Computed values

the gas-phase reaction MoCp2 + Si(OH)(NH2)3 → MoH(OSi(NH2)3)Cp2 (second reactant: a molecular model of a silanol on nitride; surface modeled: silicon nitride) was studied in PW6B95-D3(BJ)//ωB97X-D3(BJ) (remark: not checked against measurements), where its ΔH‡(298 K) relative to separated reactants on the triplet surface equals 102.5 kJ mol⁻¹.
The reaction O-H* + ZrCl4 → O-ZrCl3* + HCl (first ligand exchange) on hydroxylated hexagonal La2O3(0001) (10.0 OH nm⁻²) (1.20 nm² slab cell) was studied in transition-state theory on ωB97M-V//r²SCAN+rVV10 (remark: r2SCAN+rVV10 missed its lab check on barriers; a higher saddle may lie on the way; the products lie above the transition state), where its log10 of the rate constant in s⁻¹ from an intermediate at 100 °C equals 2.4, its log10 of the rate constant in s⁻¹ from an intermediate at 200 °C equals 4.7, its log10 of the rate constant in s⁻¹ from an intermediate at 300 °C equals 6.3 and its log10 of the rate constant in s⁻¹ from an intermediate at 400 °C equals 7.3.